Calculated properties

Compound & Symmetry & Case & Functional & Remark & Result & expt. \\
\hline
Mo$_3$Nb$_3$N$_4$ & #99 & - & DFT-HSE06 & - & formation energy -0.8 eV per atom & - \\
TiSi$_3$C$_4$ & #115 & - & WC & - & mean electron effective mass 0.37 electron masses & - \\
BaMgSiSn$_2$ & #119 & - & DFT-PBEsol & without LO-TO splitting & highest zone-center phonon frequency 238 cm⁻¹ & - \\
CaBa & #65 & on the lattice of BaSr & MACE-MPA-0 (machine-learned potential) & - & lowest optical phonon at the zone centre (negative if imaginary) 32.16 cm⁻¹ & - \\
MoNi2Ru & P4/mmm & - & BLYP & - & computed band gap 0.0 eV & - \\
CdZnLa$_3$ & #63 & - & DFT-r2SCAN & - & density 6.533 g/cm³; mean distance to the nearest neighbour 3.278 Å; lattice constant a 5.507 Å; lattice constant b 19.92 Å; lattice constant c 5.511 Å; mean distance from Zn to its 8 nearest neighbours 3.317 Å & - \\
YCaNO & #123 & - & RPA@r²SCAN & - & formation energy -2.5 eV per atom & - \\
magnesium metastannate & #155 & - & PET-OMAD-S (machine-learned potential) & - & volume 11 Å³ per atom & - \\
orthorhombic silicon disulfide & #72 & - & optPBE-vdW & - & formation energy -0.8 eV per atom & formation enthalpy = -250.6 kJ/mol (298 K) \\
AlGa5N6 & R3 & - & PET-OMAD-S (machine-learned potential) & - & formation energy -0.8 eV per atom & - \\
Y2ZrIr3 & P-3m1 & - & DFT-PBEsol & - & density of states within about 0.2 eV of the Fermi level 0.644 states/eV per atom; elastic constant C11 225.1 GPa; elastic constant C12 143.1 GPa; elastic constant C13 117.3 GPa; elastic constant C33 211.7 GPa; elastic constant C44 19.82 GPa & - \\
Mo$_2$VTiO$_6$ & #146 & - & DFT-HSE06 & doubtful & largest spin moment on one atom 2.256 μB & - \\
InNiVBr6 & P312 & - & DFT-PBEsol & not the ground state & elastic constant C13 10.16 GPa; elastic constant C33 13.83 GPa; elastic constant C44 11.49 GPa; largest spin moment on one atom 2.011 μB; Poisson's ratio (Hill average) 0.236; longitudinal speed of sound in a polycrystal 2.603 km/s & - \\
Pt$_5$AlP & #123 & - & DFT-PBEsol & without LO-TO splitting & highest zone-center phonon frequency 363 cm⁻¹ & - \\
B$_4$N$_3$As & #156 & -1.2% biaxial strain in the (0001) plane & DFT-PBEsol & doubtful: two programs disagree under PBEsol & mean in-plane stress, positive in tension -6.456 GPa & - \\
Cr$_2$TaN & #65 & - & MS1 & - & formation energy -0.2 eV per atom & - \\